Calculated properties

Within r2SCAN, tetragonal ZnCo3S4 [P-4m2, No. 115] is found to have a formation energy per atom of -0.62 eV/atom.
monoclinic Ba4Ca2NdAgHf8O24 [Pm, No. 6] was studied in r2SCAN, where its formation energy per atom equals -3.50 eV/atom.
Within r2SCAN, ZnPtS2 [P42/mmc] is found to have a formation energy per atom of -0.66 eV/atom.
Within r2SCAN+rVV10, hexagonal germanium selenide [P63mc, No. 186] is found to have a formation energy per atom of -0.17 eV/atom. Experiment gives GeSe (Pnma) a formation enthalpy of -50.3 kJ/mol (298.15 K, fluorine combustion calorimetry).
orthorhombic Ga2AlN3 [Cmc21, No. 36] was studied in r2SCAN, where its formation energy per atom equals -0.98 eV/atom.
BeGeN2 [I-42d] was studied in r2SCAN+rVV10, where its formation energy per atom equals -0.83 eV/atom.
cubic TiTaReOs [F-43m, No. 216] was studied in HSE06, where its formation energy per atom equals -0.73 eV/atom.
monoclinic MgHf5N6 [C2/m, No. 12] was studied in r2SCAN, where its formation energy per atom equals -1.87 eV/atom.
rhombohedral cadmium sulphide [R3m, No. 160] was studied in r2SCAN, where its formation energy per atom equals -0.81 eV/atom. In experiments on CdS (P63mc), the formation enthalpy is -149 kJ/mol (298 K).
tetragonal BeAl2SiN4 [I-4, No. 82] was studied in r2SCAN+rVV10, where its formation energy per atom equals -1.53 eV/atom.
W2Si3O12 [Pbcn] was studied in r2SCAN, where its formation energy per atom equals -2.63 eV/atom.
Within r2SCAN, rhombohedral Ca3Co2O6 [R-3c, No. 167] is found to have a formation energy per atom of -2.37 eV/atom.
NaSmW2O8 [I-4] was studied in r2SCAN, where its formation energy per atom equals -2.74 eV/atom.
hexagonal IrBO3 [P6322, No. 182] was studied in HSE06, where its formation energy per atom equals -1.47 eV/atom.
rhombohedral AlSi2C2N [R3m, No. 160] was studied in r2SCAN, where its formation energy per atom equals -0.71 eV/atom.
Within r2SCAN+rVV10, orthorhombic La5YO6Te3 [Imm2, No. 44] is found to have a formation energy per atom of -3.33 eV/atom.